Calculated properties

formula & space group & case & theory & work function φ [eV] \\
\hline
Ag1 Ca3 Pd2(110) & P4/mmm & 7.5 Å thick & r2SCAN+SOC & 3.1 \\
Ag2 Ca1 Se4 Te1(110) & Imma & 14.1 Å thick & DFT-HSE06 & 5.0 \\
Cu3 Zr4(100) & I4/mmm & 8.0 Å thick & DFT-r2SCAN & 3.4 \\
LaCo2B2 & I4/mmm & (100) surface, 7.1 Å film & DFT (LDA) & 4.2 \\
Ta2Mo3 & R-3m & (0001) surface, 18.5 Å film & DFT-PBEsol & 4.0 \\
Cu2 Mn1 Ni1(100) & I4/mmm & 3.5 Å thick & DFT-HSE06 & 3.9 \\
SrMgAg & - & (100) film, about 9 Å thick (on the ordered crystal's own axes), with Cu for the outermost Ag & DFT-r2SCAN & 2.9 \\
Bi1 In2 Ni1 Pd1(11$\bar{2}$0) & P3m1 & 6.7 Å thick & DFT-HSE06 & 4.2 \\
Co2 Ni1 W1(100) & I4/mmm & 9.0 Å thick & TM & 4.9 \\
Ga2 La2 Mg1 & - & (100) surface slab, ca. 8 Å thick, in the ordered crystal's own setting & vdW-DF-cx & 3.1 \\
AuCu3-type YTl$_3$(111) & - & 8.1 Å thick & DFT-r2SCAN & 3.8 \\
Pd2 Pt8 Rh1(001) & C2/m & 5.9 Å thick & r2SCAN+D3(BJ)-ATM & 5.0 \\